Calculated properties

r2SCAN predicts that strontium disilicide (space group R-3m, #166) has a phonon-limited resistivity at 300 K of 32.4 μΩ cm.

PBEsol gives CdLaY (space group Cmcm) a phonon-limited resistivity at 300 K of 68.2 μΩ cm.

r2SCAN predicts that TaHfVN3 (space group P-6) has a phonon-limited resistivity at 300 K of 53.3 μΩ cm.

PBEsol gives Ca2Rh3Sb (space group R-3m, #166) (on the lattice of Ca2Rh3As) a phonon-limited resistivity at 300 K of 31.4 μΩ cm.

PBEsol predicts that Hf2Ti2CN3 (space group Pmmm) has a phonon-limited resistivity at 300 K of 15.4 μΩ cm.

PBEsol predicts that IrGa2 (space group Immm, #71) has a phonon-limited resistivity at 300 K of 27.7 μΩ cm.

r2SCAN predicts that TiAu5 (space group P-62m, #189) has a phonon-limited resistivity at 300 K of 28.6 μΩ cm.

PBEsol gives ZnV4GaC2 (space group P-6m2, #187) a phonon-limited resistivity at 300 K of 32.2 μΩ cm.

PBEsol gives SbRh3 (space group Pm-3m) a phonon-limited resistivity at 300 K of 18.9 μΩ cm.

r2SCAN predicts that Y2PdNiAl4 (space group Amm2, #38) has a phonon-limited resistivity at 300 K of 24.6 μΩ cm.

r2SCAN predicts that rutile-type iridium dioxide (+1.5% uniaxial strain along [001]) has a phonon-limited resistivity at 300 K of 8.5 μΩ cm. In the lab, unstrained IrO2 (P42/mnm) shows a resistivity of 50 μΩ cm (300 K).

r2SCAN predicts that palladium silicide (space group Immm, #71) has a phonon-limited resistivity at 300 K of 7.9 μΩ cm. Experimentally, Pd2Si (P-62m) has a resistivity of 30 μΩ cm (single crystal, high-purity bulk).

r2SCAN gives Ta2NbTiN4 (space group Pmm2, #25) a phonon-limited resistivity at 300 K of 34.0 μΩ cm.

PBEsol gives Ba2NiCu (space group R3m, #160) a phonon-limited resistivity at 300 K of 49.8 μΩ cm.

r2SCAN predicts that WNb3Si3Ge (space group Pm, #6) (remark: doubtful: differences from other cells or methods may come from unequal k-meshes, smearings or other settings) has a phonon-limited resistivity at 300 K of 37.0 μΩ cm.

PBEsol gives Mg2PtPd (space group I4/mmm) a phonon-limited resistivity at 300 K of 2.9 μΩ cm.

PBEsol gives Nb4V2Mo3 (space group P-3m1, #164) a phonon-limited resistivity at 300 K of 13.8 μΩ cm.

PBEsol gives MgScIrCu (space group F-43m) a phonon-limited resistivity at 300 K of 14.7 μΩ cm.

r2SCAN predicts that TaNb2TiN4 (space group P3m1) has a phonon-limited resistivity at 300 K of 54.4 μΩ cm.

r2SCAN predicts that Ir2ZnAl (space group P4/mmm, #123) has a phonon-limited resistivity at 300 K of 2.9 μΩ cm.

PBEsol predicts that TaRhNi (space group P63/mmc) has a phonon-limited resistivity at 300 K of 24.2 μΩ cm.

PBEsol predicts that Sr2CaLaIr (space group P4/mmm) has a phonon-limited resistivity at 300 K of 29.9 μΩ cm.

r2SCAN gives SrMgPt2Si2 (space group P-3m1) a phonon-limited resistivity at 300 K of 16.5 μΩ cm.

r2SCAN predicts that YAl2 (space group P63/mmc) has a phonon-limited resistivity at 300 K of 25.9 μΩ cm.

r2SCAN predicts that Hf2Nb2N3 (space group Imm2, #44) has a phonon-limited resistivity at 300 K of 49.6 μΩ cm.

PBEsol gives Pd2AgSn2 (space group P3m1, #156) a phonon-limited resistivity at 300 K of 17.6 μΩ cm.

r2SCAN predicts that MgHf2Sn (space group P4/mmm, #123) has a phonon-limited resistivity at 300 K of 22.0 μΩ cm.

PBEsol gives LaCuGe3 (space group I4mm) a phonon-limited resistivity at 300 K of 18.9 μΩ cm.

r2SCAN predicts that tantalum mononitride (space group Cmcm, #63) has a phonon-limited resistivity at 300 K of 20.2 μΩ cm. Experimentally, TaN (phase not stated) has a resistivity of 128 μΩ cm (293 K).

PBEsol predicts that Ta2Nb2CN (space group Pm, #6) has a phonon-limited resistivity at 300 K of 17.1 μΩ cm.

PBEsol gives Au2Ag2In (space group C2/m, #12) a phonon-limited resistivity at 300 K of 5.8 μΩ cm.

r2SCAN predicts that Ti2TaSn (space group P4/mmm) has a phonon-limited resistivity at 300 K of 29.1 μΩ cm.